First-principles data

Compound, Space group, Case, Functional, Remark, Result
NaAlO₂, I-42d, -, HISS, -, volume 12.1 Å3/atom
Ti₂MoNi, P4/mmm, -, DFT-PBEsol, without LO-TO splitting, top zone-centre optical mode 314 cm⁻¹
Nb₃Pd, Pm-3n, -, optPBE-vdW, -, mean density of states in a window of roughly ±0.4 eV centred on EF 1.151 states/eV per atom
NbPdGe, I4/mmm, -, MACE-MPA-0 (machine-learned potential), -, isotropic shear modulus μ (Hill approximation) 56.75 GPa; Hill-averaged Young's modulus 153.9 GPa; elastic stiffness coefficient c11 223.8 GPa; elastic stiffness coefficient c12 178.4 GPa; elastic stiffness coefficient c13 131.1 GPa; elastic stiffness coefficient c33 277.5 GPa
CsLaS₂, R3m, -, vdW-DF-C09, -, computed bandgap 2.45 eV
Mg₇S₂Se₃Te₂, R3m, -, DFT-HSE06, -, CBM effective mass 0.23 mₑ
Pt₂NiGa, P4/mmm, shear strain of +4.5% between the [001] and [100] directions, PBEsol+DMFT, -, largest screened d-shell local moment in the paramagnetic phase 0.341 μB; maximum instantaneous local moment of a d shell 1.042 μB; mass enhancement factor 1.750
Sc6As2PSe3, C2/m, +1.2% uniaxial strain along [100], DFT-r2SCAN, -, volume 20.2 Å3/atom
ZrAgGa, F-43m, -, PET-OMat-S (machine-learned potential), without LO-TO splitting, top zone-centre optical mode 199 cm⁻¹
InAlS3, C2/m, -, DFT (LDA), -, volume 21.9 Å3/atom
LaHfBiO6, P312, -, SCAN, -, ΔEf -2.70 eV/atom
TiNb5, C2/m, -, PBEsol+DMFT, -, largest screened d-shell local moment in the paramagnetic phase 0.217 μB; maximum instantaneous local moment of a d shell 1.754 μB; mass enhancement factor 1.143
MoAs, P-6m2, -2% uniaxial strain along [0001], rSCAN, -, volume 16.0 Å3/atom
Al₂Se₂Te, I4₁md, under 4 GPa, DFT-PBEsol, without LO-TO splitting, top zone-centre optical mode 449 cm⁻¹
Ca₃LaFe₄C₄, I4mm, (100) plane strained biaxially by -1.5%, SevenNet-0 (machine-learned potential), without LO-TO splitting, top zone-centre optical mode 477 cm⁻¹
Ca₂Au, Cmce, "under uniaxial strain of +1% in the [100] direction, other dimensions fixed", DFT-r2SCAN, -, mean density of states in a window of roughly ±0.2 eV centred on EF 0.743 states/eV per atom
Cs₂ScInBr₆, R-3, -, DFT-r2SCAN, -, mass density 3.933 g/cc; nearest-neighbor distance averaged over all atoms 2.924 Å; unit-cell edge length a 8.289 Å; c-axis lattice parameter 19.26 Å; average Cs-site bond length (6 nearest neighbors) 3.834 Å
C₂N₂, Pbca, under 4 GPa, HSE06+D3, -, longest C–neighbour distance in the first coordination sphere 1.151 Å; change in cell volume -24.10 %
Sc₂Ni₂Ge, Immm, (010) plane strained biaxially by +1%, DFT-r2SCAN, -, mean density of states in a window of roughly ±0.2 eV centred on EF 0.678 states/eV per atom; strain energy 2.157 meV atom⁻¹; mean biaxial stress (tension positive) 2.195 GPa
Zn₆SSe₅, P3m1, -, PET-OMat-S (machine-learned potential), -, B0 57 GPa
AlGaB₂Sb₃As, Pm, -, DFT-r2SCAN, doubtful: the gap is so narrow that the bands may be inverted, CBM effective mass 0.26 mₑ
YCoF₆, R-3, -, DFT-PBEsol, -, net magnetic moment μ 0.50 μB per atom
K₂Zn₂PAs, P-6m2, -, PET-OMat-S (machine-learned potential), -, isotropic shear modulus μ (Hill approximation) 25.50 GPa; Hill-averaged Young's modulus 60.99 GPa; elastic stiffness coefficient c11 105.0 GPa; elastic stiffness coefficient c12 21.98 GPa; elastic stiffness coefficient c13 7.75 GPa; elastic stiffness coefficient c33 45.26 GPa
In₅Al₃Sb₈, Cm, -, vdW-DF-cx, doubtful: the gap is so narrow that the bands may be inverted, harmonic average of the effective mass of holes over crystal directions 0.053 mₑ
W₃Ta₈Mo, Immm, -, HISS, -, volume 17.1 Å3/atom
Mg3SSe2, Immm, at 5 GPa, DD-RSH-CAM, -, computed minimum direct band gap 3.334 eV
CaPN, P2₁/m, constrained to the CaAsN lattice, SCAN+rVV10, -, computed bandgap 0.00 eV
TiMnIrNi, Pmmm, -, DFT-r2SCAN, not the ground state, mass density 10.89 g/cc; nearest-neighbor distance averaged over all atoms 2.603 Å; unit-cell edge length a 3.503 Å; b lattice parameter 3.851 Å; c-axis lattice parameter 3.998 Å; average Ti-site bond length (12 nearest neighbors) 2.679 Å
Ba₂Sr₂InGa₃Al₄, I4mm, -, PET-OMat-S (machine-learned potential), -, B0 28 GPa
LaY2AlN, P4/mmm, -, DFT-PBEsol, -, B0 85 GPa
BaLa₃Al₈, P3m1, -, DFT-PBEsol, -, electrical resistivity at 300 K 73.4 μΩ cm
In₃GaS₂Se₄, Cm, -, DFT-r2SCAN, -, mean clamped-ion dielectric constant 4.917; polarization-averaged long-wavelength refractive index 2.217